PBEsol ΔSCF on r2SCAN+rVV10 geometries run on hydroxyl-covered wurtzite-type ZnO(0001) bearing 5.6 bridge-bonded OH groups per square nanometer, surface Zn atom (bonded to 3 O, and to Cl of the adsorbate; 1.3 Å below the adsorbate-free surface's top heavy atom) beside the adsorbed product of the step O-H* + GaCl3 → O-GaCl2* + HCl, surface concentration Γ = 0.92 nm⁻² (remark: its lab check passed, but had no case like this; the slab has an unscreened polarization field; the slab's own field lowers the top's lines by roughly 0.2 eV against the substrate's; the product may have lower forms) finished: Zn 2p3/2 CLS relative to the substrate component = 0.54 eV